r²SCAN run on Zn at the interface of a Σ13 (320)[001] symmetric tilt bicrystal of fcc Cu, solute coverage of 1.45 nm⁻² (remark: this method missed its lab check) finished: segregation energy from its most stable site in bulk Cu (negative if bound) (most stable site) = -0.18 eV
RPBE run on tetragonal Cu2ScSi2 (#139) (remark: not checked against measurements) finished: ballistic conductance per area (across the (001) plane) = 0.375 ×10¹⁵ S/m², ballistic conductance per area (across the (100) plane) = 0.404 ×10¹⁵ S/m², ballistic conductance per area (across the (110) plane) = 0.393 ×10¹⁵ S/m², ballistic conductance per area (across the (101) plane) = 0.405 ×10¹⁵ S/m², ballistic conductance per area (across the (111) plane) = 0.391 ×10¹⁵ S/m², ballistic conductance per area (mean over all planes) = 0.397 ×10¹⁵ S/m²
PBEsol run on BN (F-43m), interstitial Mg, charge +2 (remark: from a small supercell, whose images affect the defect strongly) finished: distance from Mg to B (the 4 nearest B) = 1.81 Å, stretching force constant between Mg and B (the 4 nearest B) = 23.0 eV/Å², distance from Mg to N (the 6 nearest N) = 1.88 Å, stretching force constant between Mg and N (the 6 nearest N) = 12.8 eV/Å²
r2SCAN+rVV10 run on Si(001)-2×1 with H background coverage around the reaction site and one As surface atom at the nearest like site not bonded to that site, reaction Cl* + H* → HCl(g) (recombinative desorption) at the two atoms of one dimer (Si-Cl and Si-H), As without H, 2.36 nm² supercell (remark: the saddle may be that of another motion) finished: zero-point correction to the activation barrier = -0.05 eV
r2SCAN-D4//ωB97X-D3(BJ) run on electron ionization of gaseous VO(NH2)2 with neutral loss of VO(NH2) to leave NH2⁺ and 2 free electrons (remark: not checked against measurements) finished: thermochemical threshold energy at 0 K = 15.37 eV
ωB97X-D3(BJ) run on SiHCl3 + HN(CH3)2 → SiCl3N(CH3)2 + H2 (gas-phase protonolysis) finished: activation entropy at 298 K and 1 bar (from separated reactants, singlet path) = -168.9 J/(mol K), zero-point contribution to the activation enthalpy (from separated reactants, singlet path) = -8.1 kJ/mol
PBEsol run on wurtzite AlN with 25% Sb on the cation sublattice, fully relaxed, single Al36Sb12N48 SQS (remark: the same calculation in r2SCAN+rVV10 missed its lab check) finished: optical permittivity perpendicular to c = 7.98, optical permittivity along c = 8.93
ωB97X-D3(BJ) run on gaseous BEtCl2, name: dichloro(ethyl)borane finished: Hirshfeld charge on the B atom = 0.17 e, Hirshfeld charge on the ethyl ligand = -0.05 e, Hirshfeld charge on each Cl atom = -0.05 e
PBE0-D3(BJ)/SMD//B3LYP-D4 run on the aqueous cleavage of the Si-H bond of SiH(SiH3)2-H (a cluster model of silicon) by HF2⁻, 6 further explicit waters, etchant at 1 mol/L, associative path (remark: this method missed its lab check) finished: Gibbs energy barrier at 25 °C (largest rise from the reactants or any minimum reached first) = 83.0 kJ/mol, log10 of the Eyring rate per bond in s⁻¹ (25 °C, 1 mol/L of etchant) = -1.7
PBE0-D3(BJ)/SMD//B3LYP-D4 run on aqueous Ge-Si scission with F⁻ as the etching species (Ge(SiH3)(OH)2-SiH3 cluster for SiGe), 4 additional explicit H₂O, etchant at 1 mol L⁻¹, associative reaction path (remark: this method missed its lab check; ωB97M-V's barriers for Ge and SiGe are far above those from measured etch rates) finished: Gibbs energy barrier at 25 °C (largest rise from the reactants or any minimum reached first) = 127.7 kJ/mol, log10 of the Eyring rate per bond in s⁻¹ (25 °C, 1 mol/L of etchant) = -9.6
rev-vdW-DF2//r2SCAN+rVV10 run on α-cristobalite SiO2(101) with 4.9 single silanols per nm², reaction O-Mo(NtBu)2(NMe2)* → O-Mo(NtBu)(NMe2)(NH)* + Me2C=CH2 (alkene elimination; following O-H* + Mo(NtBu)2(NMe2)2 → O-Mo(NtBu)2(NMe2)* + HNMe2; the grafted Mo is bonded to one O of the surface), 1.63 nm² cell (remark: not checked against measurements) finished: reaction energy (to the separated products) = 2.09 eV, reaction energy (to the separated products, at the best site found) = 1.22 eV, reaction energy (to the adsorbed products, before desorption) = 1.58 eV, desorption energy of the gaseous product = 0.51 eV
r²SCAN run on I2 stacking fault on (0001) in a random wurtzite Al0.917B0.083N alloy, no solute redistribution finished: expansion normal to the fault = 0.066 Å
r2SCAN+rVV10 run on one Bi atom on a perfect GaSe monolayer without a substrate, at the energy maximum along the penetration reaction coordinate finished: deformation energy of the sheet = 4.29 eV
HSE06 ΔSCF run on amorphous Al2O3 film on amorphous In3GaZn2O8, O atom (bonded to 3 Al at 1.74 to 2.02 Å; 4.8 Å from the defect's centre; 0.2 Å into the amorphous Al2O3 from the interface) at an O vacancy with added NH (charge 0; 1.1 Å into the amorphous In3GaZn2O8 from the interface) in a stack (remark: atoms' shifts narrowly missed their lab check; one small model of the interface; includes this model's interface dipole) finished: core-level O 1s binding-energy shift (relative to the mean line inside the amorphous In3GaZn2O8 without the defect) = 0.62 eV
r²SCAN run on amorphous In-Ga-Zn-O (In:Ga:Zn = 2:1:2), O atom (bonded to 2 In and 1 Zn; 3.91 Å from the defect) at an O vacancy (charge 0; the missing O was bonded to 1 In, 1 Ga and 1 Zn; nearest metals Zn at 1.7 Å, In at 1.8 Å, Ga at 2.4 Å, Zn at 2.9 Å and In at 3.2 Å) (remark: not checked against measurements; a learned potential made the glass; with the core hole its sign may differ) finished: initial-state O 1s binding-energy shift (relative to its element's mean in the defect-free film) = -0.27 eV, initial-state O 1s binding-energy shift (relative to the same atom without the defect) = -0.02 eV
transition-state theory on r2SCAN+rVV10 run on bare W(110), MoCl5 adsorbed on a full inhibitor layer of 1,2,4-triazole (bound by triazole → C2H3N3*; 2.7 per nm²), 1.48 nm² cell (remark: not checked against measurements; the inhibitors move aside, over an unknown barrier; with estimated vibrations) finished: Arrhenius activation energy of molecular desorption (400 °C) = 2.52 eV, log10 of the prefactor of molecular desorption in s⁻¹ (400 °C) = 18.7, log10 of the rate constant of molecular desorption in s⁻¹ (250 °C) = -5.6, log10 of the rate constant of molecular desorption in s⁻¹ (400 °C) = -0.2, log10 of the rate constant of molecular desorption in s⁻¹ (550 °C) = 3.3
rev-vdW-DF2 run on RuO2 on Ru(10-15) (remark: this method missed its lab check on binding energies) finished: harmonic free energy of adsorption at 10 Pa (200 °C) = -5.18 eV, harmonic free energy of adsorption at 10 Pa (300 °C) = -4.90 eV, harmonic free energy of adsorption at 10 Pa (400 °C) = -4.63 eV
r²SCAN run on AlN (#186), ordered alloy with B on 1 of 8 Al sites, B4 parent lattice, cell formula Al7BN8, cell symmetry P3m1, total charge 0, shear plane (10-10), shear direction [-12-10], all other stresses zero finished: strain energy (at 1.4% shear strain) = 0.9 meV/atom, strain energy (at 3.5% shear strain) = 5.3 meV/atom, strain energy (at 7% shear strain) = 20.8 meV/atom, strain energy (at 8.8% shear strain) = 32.2 meV/atom, strain energy (at 10.5% shear strain) = 45.6 meV/atom, strain energy (at 12.1% shear strain) = 59.2 meV/atom
r²SCAN run on amorphous Ga-Zn-O with Ga:Zn = 1:2, O atom (bonded to 2 Ga and 1 Zn; 3.55 Å from the defect) at an O vacancy (charge +2; the missing O was bonded to 1 Ga and 2 Zn; nearest metals Zn at 2.5 Å, Zn at 2.5 Å, Ga at 2.9 Å, Ga at 3.1 Å and Ga at 3.4 Å) (remark: not checked against measurements; a learned potential made the glass; includes a lasting rearrangement of the glass; without the cell's charged background, about 0.2 eV higher per unit of positive charge; with the core hole its sign may differ) finished: initial-state O 1s binding-energy shift (relative to its element's mean in the defect-free film) = 0.10 eV, initial-state O 1s binding-energy shift (relative to the same atom without the defect) = -0.12 eV
HSE06+D3(BJ)//r2SCAN+rVV10 run on 4-atom Sn cluster on the clean buckled-dimer Si(100)-p(2×2) surface, unreacted with the surface (remark: the same calculation in r2SCAN+rVV10 missed its lab check; the flat form isn't level) finished: energy of the heaped or upright form less the flat-lying form = 1.29 eV
PBE0-D3(BJ) run on the gas-phase reaction GeCl(NMe2)3 → Ge(NMe2)3 + Cl finished: Ge-Cl distance to the leaving ligand in the reactant = 2.191 Å, total Wiberg-Mayer bond order to the leaving ligand = 0.76, relaxed force constant of the bond that breaks = 192 N/m, Bader charge on the leaving ligand in the reactant = -0.61 e, electronic dissociation energy to unrelaxed fragments = 432 kJ/mol
r2SCAN+rVV10 run on hydroxylated m-ZrO2(-111) with 4.5 bridging OH/nm², Mo(C6H6)2 adsorbed, slab cell with a surface area of 1.33 nm² finished: shortest distance from the molecule's C to the surface's Zr = 2.95 Å, net Bader charge of the adsorbed molecule = 0.02 e
r2SCAN+rVV10 run on a-Al2O3 with an areal fluorine density of 7.2×10¹⁴ cm⁻², reaction Al* + 3 F* + 2 HNMe2(g) → Al vacancy + AlF(NMe2)2(g) + 2 HF(g) at a top Al atom (originally bonded to 2 O and 2 F), A = 1.11 nm² per surface cell (remark: this method missed its lab check on which materials etch; one patch of a glass that a learned potential made; the surface is metastable, as it has a lower form) finished: overall reaction energy per atom removed = 5.33 eV
rev-vdW-DF2 with spin-orbit coupling run on 3-layer WSe2 with AbA CaC AbA stacking, site order bottom to top, uppercase = anion, symmetric double-gate doping, Tel = 300 K, fixed ions (remark: not checked against measurements; rough if the carriers fill a light pocket) finished: Fermi level minus the valence band maximum with 3×10¹³ holes per cm² = -65 meV, Fermi level minus the valence band maximum with 1×10¹³ holes per cm² = -15 meV, Fermi level minus the valence band maximum with 0.3×10¹³ holes per cm² = 25 meV, Fermi level minus the conduction band minimum with 0.3×10¹³ electrons per cm² = -43 meV, Fermi level minus the conduction band minimum with 1×10¹³ electrons per cm² = -6 meV, Fermi level minus the conduction band minimum with 3×10¹³ electrons per cm² = 39 meV
r2SCAN+rVV10//rev-vdW-DF2 run on Al(Me-amd)(CH3)2 adsorbed on Ni(111), Me-amd: N,N'-dimethylacetamidinate (remark: the same calculation in rev-vdW-DF2 missed its lab check) finished: adsorption energy (negative if bound) = -2.11 eV, formation energy (against Al(s), CH4(g), NH3(g) and H2(g)) = 3.15 eV
harmonic transition-state theory on RPBE//rev-vdW-DF2 run on CH3N* dissociation to CH2N* + H* on the TiN(100) surface exposing both N and Ti finished: log10 of the forward rate constant in s⁻¹ (200 °C) = 0.0, log10 of the forward rate constant in s⁻¹ (300 °C) = 2.2, log10 of the forward rate constant in s⁻¹ (400 °C) = 3.7, log10 of the backward rate constant in s⁻¹ (300 °C, per site at unit coverages) = 8.9
r2SCAN+rVV10 run on a-SiCN:H with 21 at.% H (modeled as Si46N32C26H28), reaction Si-C + HF → Si-F + H-C of one molecule with one Si-C bond, single site chosen for low TS energy, bond length: 2.03 Å, attacked Si coordination: 2 N + 2 C, leaving C coordination: 4 Si, angles to the bond at that C: 112°, 121°, 131° (remark: the glass is a bond-switching model; this glass's gap and easiest reactions may be those of defects) finished: zero-point correction to the energy of the molecule beside the bond before it reacts (relative to the free gas and the empty glass) = 0.05 eV, zero-point correction to the transition-state energy (relative to the free gas and the empty glass) = -0.06 eV, zero-point correction to the reaction energy (from the free gas and the empty glass) = 0.14 eV
PBE0-D3(BJ)//ωB97X-D3(BJ) run on the gas-phase ion-pair formation e⁻ + CrO(OH) → CrO⁺ + OH⁻ + e⁻ (remark: not checked against measurements) finished: thermochemical threshold energy at 0 K = 11.04 eV
HSE06 on r2SCAN geometries run on low-density a-InGaZnO4 (ρ = 4.75 g/cm³), O atom (bonded to 2 In and 1 Ga; 2.79 Å from the defect) at interstitial H (charge -1; as H on metal; nearest metals In at 1.8 Å, Ga at 3.0 Å, Ga at 3.0 Å, In at 3.0 Å and Zn at 3.1 Å) (remark: such values missed their lab check; a learned potential made the glass; usually not the lowest form at this charge) finished: quadrupole coupling C_Q of ¹⁷O = -3.37 MHz
harmonic transition-state theory on RPBE//rev-vdW-DF2 run on the reaction SiHCH2CHCH2* → CH2CHCH2* + SiH* on Ni/Si-terminated NiSi(111) (remark: the surface itself rearranges) finished: log10 of the forward rate constant in s⁻¹ (200 °C) = 4.8, log10 of the forward rate constant in s⁻¹ (300 °C) = 6.5, log10 of the forward rate constant in s⁻¹ (400 °C) = 7.6
r2SCAN+rVV10 run on free-standing (011) slab of polar orthorhombic (Pca21) HfO2 with 16 cation layers, without surface passivation, polar axis along [001], surfaces designated by the film's polarization as cut (remark: not checked against measurements; the film left that phase as it relaxed, and what it became depends on the search; the phase may yet survive in DFT; a lower form may have been missed) finished: mean bond length of O bound to 3 cations (at the polarization's negative face) = 2.14 Å, mean Bader charge of O bound to 3 cations (at the polarization's negative face) = -1.31 e
B3LYP-D4/C-PCM with no outer waters run on [Fe(OH)(H2O)5]²⁺(aq), oct., spin mult. 6 finished: O-H bond length of the most positive H = 0.973 Å, zero-point energy = 355.4 kJ/mol, coordination number of Fe = 6